Within r²SCAN, the neutral O vacancy (V_O) (next to 1 Bi, 1 Ir and 1 Sc) in orthorhombic Sc₂IrBiO₈ (Cmmm) (24-atom cell) (remark: not the ground state) is found to have a mean outward shift of the defect site's first shell of neighbours of -0.003 Å and a largest shift of a host atom of 0.498 Å.
The neutral Pd vacancy (V_Pd) (site 5 of 5) in tetragonal CoPd₁₂In₃ (P4/mmm) (32-atom cell) was studied in GGA-PBEsol, where its mean outward shift of the defect site's first shell of neighbours equals -0.031 Å and its largest shift of a host atom equals 0.070 Å.
Within r²SCAN, the neutral Zn vacancy (V_Zn) (next to 1 Ga and 2 Zn) in orthorhombic Hf₂Zn₃Ga (Pmm2) (36-atom cell) is found to have a mean outward shift of the defect site's first shell of neighbours of -0.105 Å and a largest shift of a host atom of 0.209 Å.
The neutral Cl vacancy (V_Cl) in orthorhombic H₆CoN₂Cl₂ (Imma) (44-atom cell) was studied in GGA-PBEsol, where its mean outward shift of the defect site's first shell of neighbours equals 0.086 Å and its largest shift of a host atom equals 0.402 Å.
A neutral Se antisite on the In site (Se_In) (next to 3 In and 3 Se) in rhombohedral In₃Se₂ (R3̄m) (35-atom cell) was studied in r²SCAN, where its mean outward shift of the defect site's first shell of neighbours equals 0.140 Å and its largest shift of a host atom equals 0.347 Å.
The neutral Al vacancy (V_Al) in tetragonal CaMgZn₂Al (I4̄m2) (25-atom cell) was studied in r²SCAN, where its mean outward shift of the defect site's first shell of neighbours equals 0.049 Å and its largest shift of a host atom equals 0.123 Å.
Within r²SCAN, the neutral N vacancy (V_N) in orthorhombic In₃GaN₂As₂ (Cmm2) (32-atom cell) is found to have a mean outward shift of the defect site's first shell of neighbours of 0.197 Å and a largest shift of a host atom of 0.890 Å.
Within r²SCAN, the neutral Zr vacancy (V_Zr) (site 1 of 2) in monoclinic Zr₂InS₄ (P2/m) (28-atom cell) is found to have a mean outward shift of the defect site's first shell of neighbours of 0.149 Å and a largest shift of a host atom of 0.830 Å.
A neutral As antisite on the Sb site (As_Sb) in orthorhombic Cs₄Au₂AsSb (Amm2) (32-atom cell) was studied in HSE, where its mean outward shift of the defect site's first shell of neighbours equals -0.276 Å and its largest shift of a host atom equals 0.278 Å.
A neutral Sr vacancy in SrPd2Bi2 (P-1) (30-atom cell) was studied in r²SCAN, where its mean outward shift of the defect site's first shell of neighbours equals -0.004 Å and its largest shift of a host atom equals 0.118 Å.
Within r²SCAN, a neutral Ir antisite on the Pt site (Ir_Pt) in cubic Ir₇Pt (Fm3̄m) (32-atom cell) is found to have a mean outward shift of the defect site's first shell of neighbours of -0.023 Å and a largest shift of a host atom of 0.023 Å.
Within r²SCAN, the neutral Mg vacancy (V_Mg) (site 1 of 3) in trigonal Mg₃Zn₅S₇Se (P3m1) (48-atom cell) is found to have a mean outward shift of the defect site's first shell of neighbours of -0.038 Å and a largest shift of a host atom of 0.100 Å.
The neutral P vacancy (V_P) (next to 5 Re) in triclinic Re₃P₄ (P1̄) (35-atom cell) was studied in r²SCAN, where its mean outward shift of the defect site's first shell of neighbours equals 0.057 Å and its largest shift of a host atom equals 0.111 Å.
Within r²SCAN, a neutral Pd vacancy in ZrPdSb (Pnma) (24-atom cell) is found to have a mean outward shift of the defect site's first shell of neighbours of -0.150 Å and a largest shift of a host atom of 0.198 Å.
The neutral In vacancy (V_In) (next to 2 Co and 8 In) in trigonal CoIn₈ (P31m) (27-atom cell) was studied in r²SCAN, where its mean outward shift of the defect site's first shell of neighbours equals -0.192 Å and its largest shift of a host atom equals 0.890 Å.
Within r²SCAN, the neutral S vacancy (V_S) in rhombohedral Cu₃TaS₃Te (R3m) (32-atom cell) is found to have a mean outward shift of the defect site's first shell of neighbours of -0.290 Å and a largest shift of a host atom of 0.751 Å.
A neutral Si-on-Ru antisite in RuCo3Ge3Si (R3) (32-atom cell) was studied in r²SCAN, where its mean outward shift of the defect site's first shell of neighbours equals -0.046 Å and its largest shift of a host atom equals 0.322 Å.
Within r²SCAN, the neutral Ba vacancy (V_Ba) in tetragonal Ba₂Ag₄SbAs₃ (P4̄m2) (30-atom cell) is found to have a mean outward shift of the defect site's first shell of neighbours of -0.037 Å and a largest shift of a host atom of 0.171 Å.
Within r²SCAN, the neutral Y vacancy (V_Y) in tetragonal YFeC (P4₂/mmc) (24-atom cell) is found to have a mean outward shift of the defect site's first shell of neighbours of 0.050 Å and a largest shift of a host atom of 0.379 Å.
Within r2SCAN+rVV10, a neutral S vacancy in W2SSeTe2 (P3m1) (24-atom cell) is found to have a mean outward shift of the defect site's first shell of neighbours of -0.019 Å and a largest shift of a host atom of 0.058 Å.
A neutral Ni antisite on the Br site (Ni_Br) in hexagonal FrNiBr₃ (P6₃/mmc) (30-atom cell) was studied in r²SCAN, where its mean outward shift of the defect site's first shell of neighbours equals 0.154 Å and its largest shift of a host atom equals 0.163 Å.
Within r²SCAN, a neutral Ir antisite on the Ti site (Ir_Ti) in tetragonal Ti₂Ir₉Ni (P4/mmm) (48-atom cell) is found to have a mean outward shift of the defect site's first shell of neighbours of -0.013 Å and a largest shift of a host atom of 0.034 Å.
Within r²SCAN, the neutral Cu vacancy (V_Cu) (next to 5 Ag and 7 Cu) in triclinic Ag₃Cu₄ (P1) (35-atom cell) is found to have a mean outward shift of the defect site's first shell of neighbours of -0.022 Å and a largest shift of a host atom of 0.141 Å.
A neutral Mg-on-Ru antisite in Ca2MgRuO6 (C2/m) (40-atom cell) was studied in r²SCAN, where its mean outward shift of the defect site's first shell of neighbours equals 0.114 Å and its largest shift of a host atom equals 0.313 Å.
A neutral Pd-on-Mn antisite in L12 MnPd3 (Pm-3m) (32-atom cell) was studied in r²SCAN, where its mean outward shift of the defect site's first shell of neighbours equals 0.006 Å and its largest shift of a host atom equals 0.006 Å.
Within r²SCAN, a neutral Ni-on-La antisite in LaZrNi2Ge2 (P-3m1) (24-atom cell) is found to have a mean outward shift of the defect site's first shell of neighbours of -0.006 Å and a largest shift of a host atom of 0.105 Å.
Within r²SCAN, a neutral Fr vacancy (8-fold site) in Fr3LuF6 (I4/m) (30-atom cell) is found to have a mean outward shift of the defect site's first shell of neighbours of 0.216 Å and a largest shift of a host atom of 0.430 Å.
The neutral Te vacancy (V_Te) (site 2 of 5) in orthorhombic Mg₂Cd₄SeTe₅ (Pmm2) (24-atom cell) was studied in r²SCAN, where its mean outward shift of the defect site's first shell of neighbours equals -0.248 Å and its largest shift of a host atom equals 1.249 Å.
The neutral Cd vacancy (V_Cd) (site 3 of 3) in monoclinic MgCd₃Zn₂O₆ (Pm) (24-atom cell) was studied in r²SCAN, where its mean outward shift of the defect site's first shell of neighbours equals 0.158 Å and its largest shift of a host atom equals 0.298 Å.
Within r²SCAN, the neutral O vacancy (V_O) (site 2 of 2) in trigonal BaSr₂Ti₃O₉ (P3̄m1) (30-atom cell) is found to have a mean outward shift of the defect site's first shell of neighbours of 0.140 Å and a largest shift of a host atom of 0.141 Å.
Within r²SCAN, the neutral Si vacancy (V_Si) (site 2 of 6) in monoclinic Sn₂Si₃ (Cm) (30-atom cell) (remark: doubtful: a label or description may not fit the structure that was computed) is found to have a mean outward shift of the defect site's first shell of neighbours of -0.460 Å.
Within r²SCAN, a neutral Al antisite on the Cr site (Al_Cr) (site 2 of 2) in rhombohedral ScCr₂AlS₆ (R3) (30-atom cell) is found to have a mean outward shift of the defect site's first shell of neighbours of 0.001 Å and a largest shift of a host atom of 0.024 Å.